DFT results

| crystal | case | method | remark | pre-reaction complex (PRC) formation energy from the free gas molecule and the empty glass host [eV] |
|---|---|---|---|---|
| OSG (SiCOH) with two methyl groups per three Si atoms (modeled as Si₂₇C₁₈O₄₅H₅₄) | reaction Si-O + HCl → Si-Cl + H-O of one molecule with one Si-O bond, one bond selected for low ETS, r = 1.65 Å, θ(Si–O–Si) = 127°, nearest neighbors of attacked Si: 3 O and 1 C, of leaving O: 2 Si | r2SCAN on r2SCAN+rVV10 geometries | not checked against measurements; the glass is a bond-switching model | 0.01 |
| organosilicate glass (SiCOH) with CH2 as a quarter of its bridges (modelled as Si32C16O48H32) | reaction Si-C + H2O → Si-OH + H-C of one molecule with one Si-C bond, at one 1.86 Å bond picked as typical, with the attacked Si bonded to 3 O and 1 C, and the leaving C to 2 H and 2 Si at angles of 106°, 109° and 117° to the bond | PBE0-D3(BJ) on r2SCAN+rVV10 geometries | not checked against measurements; the glass is a bond-switching model | -0.38 |
| H-free amorphous silicon oxycarbide with 9 at.% C (Si₄₂C₁₀O₆₄ model) | reaction Si-C + HF → Si-F + H-C of one molecule with one Si-C bond, local geometry of one 1.97 Å bond selected for an energetically low transition state: target Si linked to 2 O and 2 C, outgoing C to 4 Si with back bonds at 84°, 104° and 129° to the reacting bond | rev-vdW-DF2 on r2SCAN+rVV10 geometries | not checked against measurements; the glass is a bond-switching model | -0.49 |
| Si₄O₅N₂ in the amorphous state | reaction Si-O + NH3 → Si-NH2 + H-O of one molecule with one Si-O bond, single typical site: bond length 1.61 Å, Si under attack with 3 O and 1 N neighbors, departing O with 2 Si neighbors and a bond angle of 149° | PBE0-D3(BJ) on r2SCAN+rVV10 geometries | not checked against measurements; a learned potential made the glass | 0.26 |
| silicon-rich amorphous SiN:H containing 13 at.% hydrogen (modeled as Si₅₂N₅₆H₁₆) | reaction Si-N + NH3 → Si-NH2 + H-N of one molecule with one Si-N bond, at one 1.78 Å bond picked as typical, with the attacked Si bonded to 3 N and 1 Si, and the leaving N to 3 Si at angles of 116° and 122° to the bond | r2SCAN+rVV10 | not checked against measurements; the glass is a bond-switching model | -0.62 |
| amorphous SiBCN network in which 8% of the atoms are hydrogen (simulation cell Si₂₈B₂₄N₅₄C₈H₁₀) | reaction B-N + NH3 → B-NH2 + H-N of one molecule with one B-N bond, for a typical B–N bond of 1.44 Å, with 2 N and 1 C neighbors on the attacked B and 2 B and 1 Si on the leaving N, whose other bonds make angles of 98° and 129° with this bond | r2SCAN on r2SCAN+rVV10 geometries | not checked against measurements; the glass is a bond-switching model; this glass's gap and easiest reactions may be those of defects | -0.01 |
| hydrogenated amorphous silicon carbonitride (a-SiCN:H, 21 at.% H, Si₄₆N₃₂C₂₆H₂₈ cell) | reaction Si-N + H2O → Si-OH + H-N of one molecule with one Si-N bond, one site selected as typical, initial bond length 1.79 Å, attacked Si linked to 3 N and 1 C, leaving-group N to 3 Si at 116° and 120° to the bond being broken | PBE0-D3(BJ) on r2SCAN+rVV10 geometries | not checked against measurements; the glass is a bond-switching model; this glass's gap and easiest reactions may be those of defects | -0.55 |
| hydrogenated amorphous silicon nitride (SiN:H) with 20% H (modelled as Si44N62H26) | reaction Si-H + HBr → Si-Br + H2 of one molecule with one Si-H bond, at one 1.48 Å bond picked as typical, with the attacked Si bonded to 1 H and 3 N, and the leaving H to 1 Si | r2SCAN+rVV10 | not checked against measurements; the glass is a bond-switching model | 0.38 |
| Al₂SiO₅ in the amorphous state | reaction Si-O + H2O → Si-OH + H-O of one molecule with one Si-O bond, for one 1.57 Å Si–O bond chosen for a low-energy transition state, attacked Si bonded to 4 O, leaving O bonded to 1 Si and 1 Al with a bond angle of 147° | r2SCAN on r2SCAN+rVV10 geometries | not checked against measurements; a learned potential made the glass; other bonds change too; the search is unsure in glasses with a metal | -0.79 |
| Si₂N₂O in the amorphous state | reaction Si-O + HF → Si-F + H-O of one molecule with one Si-O bond, single typical site: bond length 1.64 Å, Si under attack with 1 O and 3 N neighbors, departing O with 2 Si neighbors and a bond angle of 122° | r2SCAN on r2SCAN+rVV10 geometries | not checked against measurements; a learned potential made the glass | 0.13 |
| organosilicate glass (SiCOH) with one methyl group to three Si (modelled as Si30C10O55H30) | reaction Si-O + H2O → Si-OH + H-O of one molecule with one Si-O bond, at one 1.6 Å bond picked as typical, with the attacked Si bonded to 4 O, and the leaving O to 2 Si at an angle of 164° to the bond | rev-vdW-DF2 on r2SCAN+rVV10 geometries | not checked against measurements; the glass is a bond-switching model | -0.32 |
| a-SiO₂ with OH:Si = 1:6 (Si₃₆O₇₅H₆ cell) | reaction Si-OH + H2 → Si-H + H2O of one molecule with one Si-OH bond, for a single site chosen for its low-energy transition state, bond length 1.62 Å, the Si under attack bound to 4 O and the departing O to 1 H and 1 Si at 118° to that bond | PBE0-D3(BJ) on r2SCAN+rVV10 geometries | not checked against measurements; the glass is a bond-switching model | 0.00 |
| borophosphosilicate glass (Si₂₈B₆P₄O₇₅, B:P:Si = 3:2:14) | reaction B-O + H2 → B-H + H-O of one molecule with one B-O bond, one representative 1.35 Å B–O bond in a 142° B–O–Si linkage, with 3 O ligands on the attacked B and 1 B and 1 Si on the leaving O | r2SCAN on r2SCAN+rVV10 geometries | not checked against measurements; the glass is a bond-switching model | -0.02 |
| As₂Se₃ in the amorphous state | reaction As-Se + H2O → As-OH + H-Se of one molecule with one As-Se bond, at one 2.4 Å bond picked as typical, with the attacked As bonded to 3 Se, and the leaving Se to 1 Se and 1 As at an angle of 97° to the bond | r2SCAN+rVV10 | not checked against measurements; a learned potential made the glass | -0.53 |
| amorphous HfO2 | reaction Hf-O + NH3 → Hf-NH2 + H-O of one molecule with one Hf-O bond, at one 2.2 Å bond picked as typical, with the attacked Hf bonded to 6 O, and the leaving O to 4 Hf at angles of 99°, 102° and 105° to the bond | r2SCAN+rVV10 | not checked against measurements; a learned potential made the glass; other bonds change too; the search is unsure in glasses with a metal | -0.57 |
| amorphous Ta2O5 | reaction Ta-O + H2 → Ta-H + H-O of one molecule with one Ta-O bond, at one 1.92 Å bond picked for a low transition state, with the attacked Ta bonded to 5 O, and the leaving O to 2 Ta at an angle of 132° to the bond | r2SCAN on r2SCAN+rVV10 geometries | not checked against measurements; a learned potential made the glass; the search is unsure in glasses with a metal | 0.24 |
| amorphous SiC:H dielectric whose H atomic fraction is 42% (represented by Si₄₀C₄₄H₆₀) | reaction Si-CH3 + HCl → Si-Cl + CH4 of one molecule with one Si-CH3 bond, at one 1.89 Å bond picked for a low product, with the attacked Si bonded to 4 C, and the leaving C to 3 H and 1 Si at angles of 104°, 109° and 122° to the bond | r2SCAN+rVV10 | not checked against measurements; the glass is a bond-switching model | -0.34 |
| InGaZnO₄ in the amorphous state | reaction Ga-O + H2 → Ga-H + H-O of one molecule with one Ga-O bond, one reaction site chosen for a low transition state: 1.89 Å bond, attacked Ga 5-fold coordinated by O, leaving O linked to 2 Ga and 1 Zn, making angles of 96° and 149° with the bond | PBE0-D3(BJ) on r2SCAN+rVV10 geometries | not checked against measurements; a learned potential made the glass; other bonds change too; the search is unsure in glasses with a metal | 0.80 |
| amorphous Zr2Al2O7 | reaction Al-O + NH3 → Al-NH2 + H-O of one molecule with one Al-O bond, at one 1.85 Å bond picked as typical, with the attacked Al bonded to 6 O, and the leaving O to 2 Al and 1 Zr at angles of 111° and 114° to the bond | rev-vdW-DF2 on r2SCAN+rVV10 geometries | not checked against measurements; a learned potential made the glass; other bonds change too; the search is unsure in glasses with a metal | 2.42 |
| hydrogenated amorphous silicon carbonitride (a-SiCN:H, 39 at.% H, Si₃₆N₂₂C₂₈H₅₄ cell) | reaction Si-N + H2O → Si-OH + H-N of one molecule with one Si-N bond, breaking one 1.79 Å bond picked to give a low-energy product, where the target Si has 4 bonds to N and the outgoing N has 3 to Si, the breaking one meeting the others at 112° and 127° | PBE0-D3(BJ) on r2SCAN+rVV10 geometries | not checked against measurements; the glass is a bond-switching model | 1.16 |
| P-doped amorphous SiO2 (PSG) with eight Si atoms for every P atom (simulation cell Si₃₂P₄O₇₄) | reaction P-O + H2 → P-H + H-O of one molecule with one P-O bond, for one 1.55 Å P–O bond chosen for a low-energy transition state, attacked P bonded to 4 O, leaving O bonded to 1 P and 1 Si with a bond angle of 147° | rev-vdW-DF2 on r2SCAN+rVV10 geometries | not checked against measurements; the glass is a bond-switching model | 0.00 |
| FSG (SiOF) with 7 at.% F (modeled as Si₃₆F₈O₆₈) | reaction Si-F + HBr → Si-Br + HF of one molecule with one Si-F bond, at one 1.59 Å Si–F bond selected for a low transition-state energy, attacked Si coordinated by 1 F and 3 O, leaving F by 1 Si | PBE0-D3(BJ) on r2SCAN+rVV10 geometries | not checked against measurements; the glass is a bond-switching model | -0.22 |
| amorphous HfAl2O5 | reaction Al-O + H2O → Al-OH + H-O of one molecule with one Al-O bond, at one 1.71 Å bond picked for a low transition state, with the attacked Al bonded to 4 O, and the leaving O to 2 Al and 1 Hf at angles of 123° and 128° to the bond | r2SCAN+rVV10 | not checked against measurements; a learned potential made the glass; other bonds change too; the search is unsure in glasses with a metal | -0.48 |
| TiO₂ in the amorphous state | reaction Ti-O + H2O → Ti-OH + H-O of one molecule with one Ti-O bond, single reaction site picked for a low TS: breaking bond 1.88 Å, first shell of attacked Ti 5 O, first shell of leaving O 3 Ti, angles to the bond at leaving atom 101° and 127° | rev-vdW-DF2 on r2SCAN+rVV10 geometries | not checked against measurements; a learned potential made the glass; other bonds change too; the search is unsure in glasses with a metal | -0.80 |
| SiO₂ (amorphous, ordinary density, from bond switching) | reaction Si-O + HF → Si-F + H-O of one molecule with one Si-O bond, one typical bond, r = 1.62 Å, θ(Si–O–Si) = 157°, nearest neighbors of attacked Si: 4 O, of leaving O: 2 Si | PBE0-D3(BJ) on r2SCAN+rVV10 geometries | not checked against measurements; the glass is a bond-switching model | -0.22 |
| amorphous Nb2O5 | reaction Nb-O + H2O → Nb-OH + H-O of one molecule with one Nb-O bond, at one 1.86 Å bond picked for a low transition state and for a low product, with the attacked Nb bonded to 5 O, and the leaving O to 2 Nb at an angle of 110° to the bond | PBE0-D3(BJ) on r2SCAN+rVV10 geometries | not checked against measurements; a learned potential made the glass; other bonds change too; the search is unsure in glasses with a metal; counted from a lower form of the glass | -0.99 |
| ZrSiO₄ in the amorphous state | reaction Zr-O + H2O → Zr-OH + H-O of one molecule with one Zr-O bond, breaking one 2.02 Å bond picked to give a low-energy product, where the target Zr has 6 bonds to O and the outgoing O has 3 to Zr, the breaking one meeting the others at 92° and 159° | PBE0-D3(BJ) on r2SCAN+rVV10 geometries | not checked against measurements; a learned potential made the glass; other bonds change too; the search is unsure in glasses with a metal | -1.12 |
| amorphous SiOₓ with x = 1.5 (modelled as Si44O66) | reaction Si-O + HF → Si-F + H-O of one molecule with one Si-O bond, at one 1.65 Å bond picked for a low product, with the attacked Si bonded to 2 O and 2 Si, and the leaving O to 2 Si at an angle of 153° to the bond | r2SCAN+rVV10 | not checked against measurements; the glass is a bond-switching model | -0.43 |
| amorphous SiO_x network with stoichiometry x = 1.75 (represented by Si₄₀O₇₀) | reaction Si-O + NH3 → Si-NH2 + H-O of one molecule with one Si-O bond, a 1.63 Å bond chosen as representative, in a 144° Si–O–Si bridge, with 3 O and 1 Si on the attacked Si and 2 Si on the leaving O | rev-vdW-DF2 on r2SCAN+rVV10 geometries | not checked against measurements; the glass is a bond-switching model | -0.49 |
| a-BN with sp² hybridization | reaction B-N + H2 → B-H + H-N of one molecule with one B-N bond, at a typical 1.46 Å bond making B–N–B angles of 119° and 129°, target B bonded to 3 N, leaving N to 3 B | r2SCAN on r2SCAN+rVV10 geometries | not checked against measurements; the glass is a bond-switching model | -0.05 |
| amorphous HfSiO4 | reaction Si-O + H2O → Si-OH + H-O of one molecule with one Si-O bond, at one 1.68 Å bond picked for a low product, with the attacked Si bonded to 4 O, and the leaving O to 2 Si at an angle of 130° to the bond | rev-vdW-DF2 on r2SCAN+rVV10 geometries | not checked against measurements; a learned potential made the glass; other bonds change too; the search is unsure in glasses with a metal | -1.07 |
| MgAl₂O₄ in the amorphous state | reaction Al-O + H2O → Al-OH + H-O of one molecule with one Al-O bond, single reaction site picked for a low TS: breaking bond 1.83 Å, first shell of attacked Al 4 O, first shell of leaving O 3 Al, angles to the bond at leaving atom 112° and 131° | PBE0-D3(BJ) on r2SCAN+rVV10 geometries | not checked against measurements; a learned potential made the glass; other bonds change too; the search is unsure in glasses with a metal; includes a lasting rearrangement of the glass | -0.15 |